Simulation summary

- K3Cu3P2 (space group R-3m), temperature: 600, doping: 19: a constant relaxation time in r²SCAN n-type Seebeck coefficient S (10¹⁹ cm⁻³, 600 K, CRTA) -426 uV/K, CRTA Seebeck coefficient α at n$_h$ = 10¹⁹ cm⁻³ and T = 600 K 515 uV/K
- K$_3$Au$_3$P$_2$ (space group R$\bar{3}$m, rhombohedral), temperature: 600, doping: 19: a constant relaxation time in PBEsol n-type Seebeck coefficient S (10¹⁹ cm⁻³, 600 K, CRTA) -423 uV/K, CRTA Seebeck coefficient α at n$_h$ = 10¹⁹ cm⁻³ and T = 600 K 516 uV/K